First-principles data

compound & symmetry & case & method & remark & result \\
\hline
stannite-type Cu$_{2}$CdSnTe$_{4}$ & - & [100] axis strained uniaxially by -1.5% & r2SCAN0 & - & calculated smallest direct gap 1.389 eV \\
mercury copper sulfide (HgCu$_{4}$S$_{5}$) & I$\bar{4}$ & - & SevenNet-0 (machine-learned potential) & without LO-TO splitting & top optical phonon 287 cm-1 \\
BaCaAl2O5 & Cm & on the lattice of SrCaAl2O5 & DFT-r2SCAN & - & calculated smallest direct gap 3.308 eV \\
Nd-Rh-Al compound Nd$_{2}$Rh$_{2}$Al & Immm & at 5 GPa & DFT-r2SCAN & - & net moment 1.32 μB/atom \\
Ag-Au-Cu-Sn compound AgAu$_{7}$CuSn$_{2}$ & Cm & - & DFT-r2SCAN & - & density of states within about 0.4 eV of the Fermi level 0.305 states/eV per atom \\
TiSn$_{3}$S$_{7}$Te & P3m1 & [11$\bar{2}$0] axis strained uniaxially by +2.4% & MS0 & doubtful: the average over energy may be far from the value at the Fermi level itself, and can even change the other way & density of states within about 0.4 eV of the Fermi level 0.273 states/eV per atom \\
ordered Hf$_{0.75}$Ti$_{0.25}$P & P$\bar{6}$m2 & P$\bar{6}$m2 chemical order, 50% hetero-pairs & DFT-r2SCAN & - & volume 17.3 Å³/atom \\
CsZn2I5 & C2 & - & SCAN & doubtful & hole mass (harmonic mean over directions) 1.027 m_e \\
zinc indium fluoride (ZnInF$_{6}$) & R$\bar{3}$ & [0001] axis strained uniaxially by +1.2% & DFT (LDA) & - & density of states within about 0.2 eV of the Fermi level 1.342 states/eV per atom \\
Pt-Ni-Cu compound Pt$_{3}$Ni$_{4}$Cu & I4/mmm & at 10 GPa & DFT-PBEsol & - & volume 11.9 Å³/atom \\
UNiSb & P63/mmc & - & DFT-PBEsol & - & bulk modulus 126 GPa \\
MgZr4N5 & I4/m & - & DFT-PBEsol & - & volume 11.5 Å³/atom \\